Simulation summary

compound & symmetry & case & measured & theory & remark & electron effective mass [m0] \\
\hline
orthorhombic ordered Hf$_{0.25}$Zr$_{0.75}$O$_{2}$ & #25 & biaxially strained by +1% in the (100) plane & - & GGA-PBEsol & - & 0.81 \\
PbZnSSe & R3m & - & - & GGA-PBEsol & - & 0.46 \\
PbAl2HfO6 & R32 & - & - & TPSS & - & 0.87 \\
orthorhombic KLaTi$_{2}$O$_{6}$ & #25 & - & - & GGA-PBEsol & doubtful & 0.60 \\
rhombohedral Tl$_{3}$SbTe$_{3}$ & #160 & - & - & GGA-PBE & - & 0.20 \\
tetragonal Pb$_{2}$TiSnO$_{6}$ & #99 & - & - & LAK & - & 0.87 \\
tetragonal La$_{2}$ScAlO$_{6}$ & #123 & at 8 gigapascals & - & GGA-PBE & - & 0.60 \\
orthorhombic ordered In$_{0.25}$Sc$_{0.75}$N & #25 & - & - & SCAN & doubtful & 0.77 \\
GeBi2Te4 & R-3m & +2% biaxial strain in the (0001) plane & - & LDA & - & 0.12 \\
Y2HfTiO7 & Cm & -1% biaxial strain in the (010) plane & - & GGA-PBEsol & doubtful & 6.39 \\
InScAl2N4 & Pm & same cell size and shape as InGaAl2N4 & - & mBJ & - & 0.35 \\
orthorhombic Bi$_{2}$Se$_{3}$ & #62 & - & Bi2Se3 (trigonal, R-3m): electron mass = 0.15 m_e (density-of-states) & LDA & - & 0.27 \\
monoclinic ordered In$_{0.5}$Al$_{0.5}$Se & #8 & +2% axial strain along [100] at fixed cross-section & - & GLLB-SC & doubtful & 0.32 \\
monoclinic ordered Ga$_{0.5}$Al$_{0.5}$As & #8 & +1.6% biaxial strain in (100), no Poisson relaxation & - & GGA-PBEsol & doubtful & 0.09 \\
monoclinic ordered Mg$_{0.5}$Zn$_{0.5}$O & #6 & biaxially strained by -2% in the (010) plane & - & vdW-DF-cx & - & 0.26 \\
tetragonal ordered BaTi$_{0.5}$Zr$_{0.5}$O$_{3}$ & #123 & +2% axial strain along [100] at fixed cross-section & - & LAK & - & 0.71 \\